| compound | symmetry | functional | remark | ΔE_f [eV per atom] |
|---|---|---|---|---|
| Zn3Mg2SSe4 | R3m | DFT-PBEsol | - | -0.9 |
| Pt2SnSTe4Se | Cm | PET-MAD-S 1.6 (machine-learned potential) | doubtful: it includes the strain energy of another functional's geometry | -0.4 |
| Al2Y3S6 | C2/m | DFT-PBEsol | - | -1.5 |
| SnIn3Sr3Ge2H3 | R3 | DFT-r2SCAN | - | -0.5 |
| Pd3Sb2 | Ibam | r2SCAN+rVV10 | - | -0.4 |
| Pb3ZnSSe3 | Amm2 | WC | - | -0.5 |
| InAlFe4Ti6 | I4/mmm | DFT-r2SCAN | - | -0.2 |
| CdBeGe2As4 | I-4 | DFT-HSE06 | - | -0.2 |